DFT-r2SCAN run on γ-Ti3O5 (C2/c, #15), sheared by +3% between the [010] and [100] axes (remark: doubtful: the average over energy may be far from the value at the Fermi level itself, and can even change the other way) finished: density of states within about 0.4 eV of the Fermi level = 0.679 states/eV per atom
DFT-r2SCAN run on triclinic CuWO4, +3% [001] uniaxial strain finished: density of states within about 0.4 eV of the Fermi level = 0.335 states/eV per atom, energy relative to the unstrained cell = 2.247 meV/atom, uniaxial stress, positive in tension = 2.387 GPa
mBEEF run on MoGa2 intermetallic (P6_222, #180) finished: density of states within about 0.4 eV of the Fermi level = 0.400 states/eV per atom
r2SCAN+D3(BJ) run on lutetium boride LuB12 (Fm-3m, #225) finished: density of states within about 0.4 eV of the Fermi level = 0.070 states/eV per atom